| Formula | System | Theory | Remark | E_seg (vs. middle of the slab, negative = favorable) [eV per Si] |
|---|---|---|---|---|
| vacuum-separated HfO₂ (-111) slab containing 6 cation layers and constructed from the monoclinic structure (space group P21/c) | bare, doped with 1 Si for Hf per 44 Å² cell, dopants in the outermost cation layer | one-shot HSE06 on r2SCAN+rVV10 orbitals and geometries | the same calculation in r2SCAN+rVV10 missed its lab check | -1.224 |